Computed values

## V_O defect in amorphous In-Zn oxide, In/Zn = 5/1, 174-atom model no. 4, E_F = E_CBM, chemical potential from ½O2
HSE06 results
remark: a learned potential made the glass; not checked against measurements
formation energy at the most stable site (charge +2): 0.92 eV

## V_O defect in amorphous In-Zn oxide, In/Zn = 1/2, 156-atom model no. 5, E_F = E_CBM, chemical potential from ½O2
HSE06 (relaxed in HSE06) results
remark: a learned potential made the glass; not checked against measurements
formation energy at the most stable site (charge +2): 1.58 eV

## H at an interstitial site in amorphous In-Ga oxide (In:Ga = 1:5 at. ratio), 180-atom model no. 7, E_F = E_CBM, chemical potential from ½H2
HISS results
remark: a learned potential made the glass; not checked against measurements
formation energy at the most stable site (charge -1, counting only the hydride at -1): 0.03 eV

## an O vacancy in amorphous In-Ga-Zn oxide (In:Ga:Zn = 2:1:2), 161-atom sample no. 1, Fermi level at the conduction band minimum, against ½O2
HSE06 (relaxed in HSE06) results
remark: a learned potential made the glass; not checked against measurements
formation energy at the most stable site (charge +2): 1.35 eV

## interstitial H in amorphous In2O3 (in cells of 150 atoms), 150-atom model no. 3, E_F = E_CBM, chemical potential from ½H2
HSE06 results
remark: a learned potential made the glass; not checked against measurements; the trap may ionise in a larger cell
formation energy at the most stable site (charge -1, as a hydroxyl beside two trapped electrons): 1.37 eV